a free-standing (110) film of 6 cation layers cut from tetragonal (P42/nmc) HfO2, indexed on a 3.6 × 3.6 × 5.2 Å cell, with 2 × (O replaced by 2 F) on each face per 26 Å² cell
functional: one-shot HSE06 on r2SCAN+rVV10 orbitals and geometries
remark: this method missed its lab check; it may have no barrier to the lower form; only metastable; the k-mesh can miss a band edge
ionization energy from the bulk VBM averaged over both surfaces: 9.01 eV

unsupported (001) nanosheet comprising 6 cationic layers of m-Hf0.5Zr0.5O2 (P21/c), alternating Hf and Zr planes, +1.5% biaxial strain, clean surfaces
functional: HSE06 on r2SCAN+rVV10 geometries
remark: this method missed its lab check; the k-mesh can miss a band edge
depth of the bulk valence band maximum below the higher of the two surface vacuum levels: 8.32 eV
IP (bulk VBM, lower-vacuum-level side): 8.24 eV